Calculated properties

r2SCAN gives Ca₂NiAs₂ in Cmc2₁, #36 a magnetization M of 0.0 μ_B/atom.

r2SCAN gives CoRuRh₄ in Pmmm, #47 a magnetization M of 0.0 μ_B/atom.

r2SCAN predicts that Co₂ZnAl in Fm3̄m, #225 has a magnetization M of 0.0 μ_B/atom.

r2SCAN+rVV10 predicts that RbTl₂CeI₈ in P1̄, #2 has a magnetization M of 0.0 μ_B/atom.